Computed values

According to DFT (r2SCAN), Na2HfSeS2 [C2/m] has a m_e* at 3° from a of 0.55 m₀, an electron effective mass m_e* at 3° from the (001) normal of 1.4 m₀ and an electron effective mass m_e* along the b direction of 2.4 m₀.

According to r2SCAN+U+rVV10, diamminenickel(II) chloride (Ni(NH3)2Cl2) [C2/m] has an electron m* (∥ c) of 2.1 m₀ and an electron effective mass m_e* along the b direction of 9.5 m₀.

According to DFT (r2SCAN), BaS3O9 [P21] has an electron effective mass m_e* along the b direction of 8.8 m₀ and an effective mass of electrons in the [101] direction of 13 m₀.

According to DFT (r2SCAN), monoclinic sodium antimony disulfide [C2/c] has a m_e* at 3° from a of 0.26 m₀, an electron effective mass m_e* along the b direction of 0.37 m₀ and an electron effective mass m_e* at 3° from the (001) normal of 5.2 m₀.

At the r2SCAN+rVV10 level, Rb5PTe [P4/mmm] shows an effective mass of conduction electrons within the a–b plane of 0.22 m₀ and an electron m* (∥ c) of 0.25 m₀.

According to r2SCAN+U+rVV10, Ag1 Br4 K1 Mn1 [P21/m] has an electron effective mass m_e* along the b direction of 0.36 m₀, a m_e* at 17° from a of 0.37 m₀ and an electron effective mass m_e* at 17° from the (001) normal of 0.40 m₀.

At the DFT (r2SCAN) level, Ba2 I1 K1 O6 [R-3] shows an effective mass of conduction electrons within the a–b plane of 0.67 m₀ and an electron m* (∥ c) of 0.64 m₀.

At the r2SCAN+rVV10 level, Br1 Cl1 Si1 [Cc] shows an electron m* (∥ c) of 0.17 m₀ and an effective electron mass along a* of 2.8 m₀.

At the r2SCAN+rVV10 level, C6H8Be2F6N4 [C2/c] shows an electron effective mass m_e* along the b direction of 2.6 m₀, a conduction-band effective mass along a of 6.6 m₀ and a conduction-band effective mass normal to the (001) plane of 30 m₀.

According to r2SCAN+U, Ba1 C4 Co3 O12 [R3] has an effective mass of conduction electrons within the a–b plane of 43 m₀.

At the r2SCAN+rVV10 level, Cl2 Mg1 O2 Pb2 [C2/m] shows a m_e* at 12° from a of 0.27 m₀, an electron effective mass m_e* along the b direction of 0.49 m₀ and an electron effective mass m_e* at 12° from the (001) normal of 0.91 m₀.

According to r2SCAN+rVV10, NaClO2·3H2O [P-1] has a m_e* at 5° from a of 0.90 m₀ and an effective electron mass along a direction 15° from [010] of 6.6 m₀.

According to DFT (r2SCAN), LaFeAsO [P4/nmm] has an effective mass of conduction electrons within the a–b plane of 0.64 m₀ and an electron m* (∥ c) of 3.4 m₀.

At the r2SCAN+rVV10 level, Cs3 O8 Rb1 [I-42m] shows an effective mass of conduction electrons within the a–b plane of 18 m₀.

According to DFT (r2SCAN), O8 Pd1 S2 Sr1 [R-3] has an effective mass of conduction electrons within the a–b plane of 16 m₀.

According to r2SCAN+rVV10, Dy1 Pa1 S4 [P2/m] has an electron effective mass m_e* along the b direction of 3.0 m₀, an electron m* at 8° relative to the c axis of 4.2 m₀ and a m_e* at 8° from the (100) plane normal of 9.6 m₀.

At the r2SCAN+rVV10 level, BaHfS3 [C2/m] shows an electron effective mass m_e* at 7° from the (001) normal of 0.22 m₀, an electron effective mass m_e* along the b direction of 0.36 m₀ and a m_e* at 7° from a of 0.68 m₀.

According to r2SCAN+rVV10, Ba1 La1 Sb2 Se6 [P21/c] has a m_e* at 6° from the (100) plane normal of 0.20 m₀, an electron m* at 6° relative to the c axis of 1.7 m₀ and an electron effective mass m_e* along the b direction of 12 m₀.

At the DFT (r2SCAN) level, ZnPdPt2O6 [Cmmm] shows an electron m* (∥ c) of 1.9 m₀, an electron effective mass m_e* along the b direction of 3.0 m₀ and a conduction-band effective mass along a of 4.6 m₀.

At the r2SCAN+U level, red bronze KMo3O9 [C2/m] shows an electron effective mass m_e* along the b direction of 0.40 m₀.

According to DFT (r2SCAN), Ba4 Ir2 O10 Zn1 [Cmc21] has an electron m* (∥ c) of 35 m₀ and a conduction-band effective mass along a of 36 m₀.

At the r2SCAN+rVV10 level, SbOF3 [Cmcm] shows an electron effective mass m_e* along the b direction of 0.45 m₀, an electron m* (∥ c) of 0.45 m₀ and a conduction-band effective mass along a of 0.95 m₀.

According to DFT (r2SCAN), Ba1 Ca2 N4 W1 [Pmn21] has an electron m* (∥ c) of 1.0 m₀, a conduction-band effective mass along a of 1.5 m₀ and an electron effective mass m_e* along the b direction of 2.0 m₀.

According to r2SCAN+U, Ca1 Cr2 O9 P2 [Pnma] has an electron effective mass m_e* along the b direction of 2.8 m₀ and an electron m* (∥ c) of 42 m₀.

At the DFT (r2SCAN) level, Cs1 F1 O7 P2 Si1 [P21] shows a m_e* at 3° from the (100) plane normal of 0.52 m₀, an electron effective mass m_e* along the b direction of 0.53 m₀ and an electron m* at 3° relative to the c axis of 0.56 m₀.

According to r2SCAN+rVV10, Ba3 Sr1 Te4 [Cmmm] has an electron effective mass m_e* along the b direction of 0.39 m₀, a conduction-band effective mass along a of 0.40 m₀ and an electron m* (∥ c) of 0.40 m₀.

At the r2SCAN+U+rVV10 level, Cl8 H2 Mo1 Tl1 [P-1] shows a conduction-band effective mass at 3° from [01−1] of 0.98 m₀, a conduction-band effective mass at 15° from [011] of 2.6 m₀ and a m_e* at 4° from a of 9.3 m₀.

At the DFT (r2SCAN) level, γ-uranium(VI) oxide [I41/amd] shows an effective mass of conduction electrons within the a–b plane of 7.1 m₀.

At the DFT (r2SCAN) level, barium americate (BaAmO3) [C2/c] shows an effective electron mass along a* of 2.7 m₀, an electron m* (∥ c) of 4.1 m₀ and an electron effective mass m_e* along the b direction of 4.2 m₀.

At the r2SCAN+U+rVV10 level, BaSr2MnBr8 [P2/m] shows an electron effective mass m_e* along the b direction of 0.40 m₀, a m_e* at 12° from a of 0.46 m₀ and an electron effective mass m_e* at 12° from the (001) normal of 0.51 m₀.

According to r2SCAN+rVV10, BH3Se [Pmc21] has a conduction-band effective mass along a of 0.62 m₀, an electron effective mass m_e* along the b direction of 0.69 m₀ and an electron m* (∥ c) of 0.78 m₀.

At the r2SCAN+U+rVV10 level, AuTiF6 [P-1] shows a conduction-band effective mass at 19° from [101] of 7.3 m₀ and a conduction-band effective mass at 14° from [10−1] of 11 m₀.